| compound | system | theory | remark | result |
|---|---|---|---|---|
| amorphous HfO$_2$ surface bearing 6.7 OH groups per nm² | reaction MoCl5 → MoCl4* + Cl* at a full inhibitor layer of acetylacetone (enol) (bound by Hacac + OH* → C5H7O2* + H2O; 3.3 per nm²), less one molecule per cell,, 1.19 nm² cell, gas at 10 Pa | transition-state theory on optB88-vdW//r2SCAN+rVV10 | not checked against measurements; from a constrained structure, not a true saddle; one patch of a glass that a learned potential made; other bonds change too; the inhibitors move aside, over an unknown barrier; the product can fall back, so it assumes a further step that takes 1 s; the top may be a constrained point on the way into the layer; with estimated vibrations | log10 of the net rate per site in s⁻¹ at 250 °C, ignoring competing reactions 2.2 |
| pristine TiN(100) | reaction [CH3O3S]* + Mo(CO)6 → [CH3O3S]Mo(CO)5* + CO at a full inhibitor layer of methanesulfonic acid (bound by MeSO3H → CH3SO3* + ½ H2; 5.6 per nm²), 1.78 nm² cell, gas at 10 Pa | transition-state theory on rev-vdW-DF2//r2SCAN+rVV10 | not checked against measurements; with estimated vibrations | log10 of the net rate per site in s⁻¹ at 150 °C, ignoring competing reactions -16.9; log10 of the net rate per site in s⁻¹ at 250 °C, ignoring competing reactions -14.0; log10 of the net rate per site in s⁻¹ at 350 °C, ignoring competing reactions -12.1 |
| bare W(110) | reaction MoCl5 → MoCl4* + Cl* at a full inhibitor layer of (3-aminopropyl)triethoxysilane (bound by APTES → SiC7H18NO2* + C2H5O*; 1.3 per nm²), less one molecule per cell,, 1.48 nm² cell, gas at 10 Pa | transition-state theory on r2SCAN+rVV10 | not checked against measurements; other bonds change too; the product can fall back, so it assumes a further step that takes 1 s; with estimated vibrations | log10 of the net rate per site in s⁻¹ at 250 °C, ignoring competing reactions 4.0; log10 of the net rate per site in s⁻¹ at 400 °C, ignoring competing reactions 3.6; log10 of the net rate per site in s⁻¹ at 550 °C, ignoring competing reactions 3.2 |
| bare Ru(0001) | reaction C2F3O2* + H2O → CF3COOH + OH* at a full inhibitor layer of CF3COOH (bound by CF3COOH → C2O2F3* + ½ H2; 6.3 per nm²), 1.57 nm² cell, gas at 10 Pa | transition-state theory on optB88-vdW//r2SCAN+rVV10 | r2SCAN+rVV10 missed its lab check on layers' densities and losses; the loss may only thin the layer | log10 of the net rate per site in s⁻¹ at 150 °C, ignoring competing reactions -1.1; log10 of the net rate per site in s⁻¹ at 250 °C, ignoring competing reactions -0.8; log10 of the net rate per site in s⁻¹ at 350 °C, ignoring competing reactions -0.6; log10 of the net rate per site in s⁻¹ at 450 °C, ignoring competing reactions -0.5 |